Calculated properties

Crystal, Symmetry, System, Method, Work function φ [eV]
hafnium zirconium nitride Hf6Zr3N, P6_3/mcm, (10-10) face, DFT (r2SCAN), 3.14
CaNi5 intermetallic, P6/mmm, "(20-21) face, spin-paired calculation", DFT (r2SCAN), 3.85
Zr5SiSb3, P6_3/mcm, (11-20) face, DFT (r2SCAN), 3.87
Tm13In2 intermetallic, P-1, (-211) face, DFT (r2SCAN), 3.65
yttrium magnesium germanide Y2MgGe2, P4/mbm, (310) face, DFT (r2SCAN), 3.62
Ru3Ir intermetallic, P6_3/mmc, (10-11) face, DFT (r2SCAN), 4.61
scandium titanium oxide Sc2Ti4O9, P-3c1, (11-20) face, DFT (r2SCAN), 3.50
Pr2Ir3Al, P63/mmc, (0001) surface, DFT (r2SCAN), 2.62
Ta8Mn intermetallic, I4/mmm, (110) face, DFT (r2SCAN), 4.79
Sc5Cu2, C2/c, (30-1) surface, DFT (r2SCAN), 3.16
zirconium tungsten silicide Zr2W3Si4, Pnma, (121) face, DFT (r2SCAN), 4.47
praseodymium dodecaboride (PrB12), Fm-3m, (211) face, DFT (r2SCAN), 4.73
magnesium dodecaboride (MgB12), Fm-3m, (110) face, r2SCAN+rVV10, 4.72
Zr4CoAg intermetallic, P4/mcc, "(100) face, spin-paired calculation", DFT (r2SCAN), 3.55
ZrFe4Al intermetallic, F-43m, (100) face, DFT (r2SCAN), 4.37
Sc4GeS2, R-3m, (01-18) surface, DFT (r2SCAN), 3.58